First-principles data

Compound  System  Theory  Remark  (+2/+1) charge transition level above the VBM of 4H-SiC [eV]  (0/-1) charge transition level above the VBM of 4H-SiC [eV]
C vacancy near the SiO2/4H-SiC(1-100) interface  d = 0.2 Å into 4H-SiC (interface 1), bonds to 1 O + 3 Si  TASK  one site in one model; one charge is only metastable; the defect moves or rebonds away from this site; its rebonding leaves an atom further out short of a bond; the same calculation in HSE06 missed its lab check  -0.85  3.67